HfFeIrZn [No. 216] | DFT-LDA (remark: without LO-TO splitting) | highest zone-center phonon: 203 cm⁻¹
CuPd2Sn [No. 225] | PET-OMat-S (machine-learned potential) (remark: without LO-TO splitting) | highest zone-center phonon: 171 cm⁻¹
AgZnAsO4 [No. 82] | GGA-PBEsol (remark: without LO-TO splitting) | highest zone-center phonon: 790 cm⁻¹
Mg2Sn2P3As [C2], +0.75% biaxial strain in the (001) plane | r²SCAN (remark: without LO-TO splitting) | highest zone-center phonon: 353 cm⁻¹
ScMnAsO [No. 129], +1% (001) biaxial strain, out-of-plane dimension fixed | CHGNet 0.3.0 (machine-learned potential) (remark: without LO-TO splitting) | highest zone-center phonon: 474 cm⁻¹
AgZn2AlTe4 [No. 121] | optPBE-vdW (remark: without LO-TO splitting) | highest zone-center phonon: 295 cm⁻¹
CdZn4Te5 [No. 156] | Stillinger-Weber (force field) (remark: without LO-TO splitting) | highest zone-center phonon: 276 cm⁻¹
NaGaSe2S [No. 8] | GGA-PBEsol (remark: doubtful: it relaxed to a cell whose proportions differ from the given one's by over 8%; without LO-TO splitting) | highest zone-center phonon: 332 cm⁻¹
HfSiC2 [No. 186] | GGA-PBEsol (remark: without LO-TO splitting) | highest zone-center phonon: 839 cm⁻¹
SrLa2S2F4 [No. 139] | optPBE-vdW (remark: without LO-TO splitting) | highest zone-center phonon: 370 cm⁻¹
Ga4BP5 [R3m] | PET-OMAD-S (machine-learned potential) (remark: without LO-TO splitting) | highest zone-center phonon: 711 cm⁻¹
BaSrPd2As2 [No. 164] | MACE-MPA-0 (machine-learned potential) (remark: without LO-TO splitting) | highest zone-center phonon: 157 cm⁻¹
NbZrTa2N4 [No. 25] | GGA-PBEsol (remark: without LO-TO splitting) | highest zone-center phonon: 664 cm⁻¹
GaAl3P3Sb [No. 8] | HSE (remark: without LO-TO splitting) | highest zone-center phonon: 428 cm⁻¹
InGa4P5 [No. 160], uniaxial strain ∥ [0001]: -2% | r²SCAN (remark: without LO-TO splitting) | highest zone-center phonon: 398 cm⁻¹
CoBi [No. 194], lattice parameters set to CoSb values | GGA-PBEsol (remark: without LO-TO splitting) | highest zone-center phonon: 290 cm⁻¹